Calculated properties

magnesium vanadium nitride (Mg<sub>5</sub>VN<sub>5</sub>) (Pbcm, orthorhombic) by DFT (r2SCAN) -> ΔH<sub>f</sub> -1.03 eV per atom
gamma-Sr<sub>2</sub>GeSe<sub>4</sub> by r2SCAN+rVV10 -> ΔH<sub>f</sub> -1.51 eV per atom
Ti-Mn compound Ti<sub>3</sub>Mn (Immm, orthorhombic) by DFT (r2SCAN) -> ΔH<sub>f</sub> -0.06 eV per atom
scandium platinum germanide (ScPtGe) (Pnma, orthorhombic), (210) surface by DFT (r2SCAN) -> surface energy per unit area 1.49 J m-2
Sr<sub>2</sub>Co(SeO<sub>3</sub>)<sub>3</sub> (P-1, triclinic) by Boltzmann equation in r2SCAN+U (remark: without scattering by spins) -> lattice thermal conductivity anisotropy κ<sub>max</sub>/κ<sub>min</sub> at 300 K (r2SCAN+U) 1.28, lattice thermal conductivity along the least conductive direction at 300 K (r2SCAN+U) 1.17 W/(m K), directionally averaged κ<sub>L</sub> at 300 K (BTE, r2SCAN+U) 1.31 W/(m K)
rubidium erbium copper sulfide (RbEr<sub>2</sub>Cu<sub>3</sub>S<sub>5</sub>) (Cmcm, orthorhombic) by an optimally tuned hybrid (remark: 4f levels left out) -> theoretical band gap 2.89 eV
Cu<sub>3</sub>TaTeSe<sub>2</sub>S (Cm, monoclinic) by r2SCAN+rVV10 with independent particles and HSE06's gap, at long wavelengths -> independent-particle birefringence Δn in the long-wavelength limit 0.110, n(0) (IPA) 2.73
half-Heusler ZrCoSb by perturbation theory (r2SCAN) -> ion-clamped dielectric constant passed to AMSET 17.0
olivine MnFeSiO<sub>4</sub> by r2SCAN+U -> ΔH<sub>f</sub> -2.36 eV per atom
CuMg2GaTe4 (I-42m) by hybrid DFT (HSE06) -> theoretical band gap 1.88 eV
Sc<sub>4</sub>Sb<sub>3</sub>Se (Cmmm, orthorhombic) by r2SCAN+rVV10 -> ΔH<sub>f</sub> -1.31 eV per atom
bismuth niobium oxide (Bi<sub>24</sub>Nb<sub>2</sub>O<sub>41</sub>) (P222, orthorhombic) by DFT (r2SCAN) -> volume 16.5 A^3/atom